Computed values

2H-copper scandium oxide; DFT (r2SCAN); frequency of the strongest IR mode 355 cm-1; infrared intensity I<sub>IR</sub> of the strongest IR-active phonon 2089 km/mol; total IR intensity 3016 km/mol; highest polar longitudinal optical phonon frequency 747 cm-1
Sr2SnS3F2 in Pnma; DFT (r2SCAN); frequency of the strongest IR mode 271 cm-1; infrared intensity I<sub>IR</sub> of the strongest IR-active phonon 644 km/mol; total IR intensity 2414 km/mol; highest polar longitudinal optical phonon frequency 427 cm-1
Bi1 Cr1 F6 in R-3; r2SCAN+U and HSE06; frequency of the strongest IR mode 459 cm-1; infrared intensity I<sub>IR</sub> of the strongest IR-active phonon 1469 km/mol; total IR intensity 3667 km/mol; highest polar longitudinal optical phonon frequency 631 cm-1
gallium antimonate in I4<sub>1</sub>md; DFT (r2SCAN); frequency of the strongest IR mode 470 cm-1; infrared intensity I<sub>IR</sub> of the strongest IR-active phonon 1185 km/mol; total IR intensity 4537 km/mol; highest polar longitudinal optical phonon frequency 779 cm-1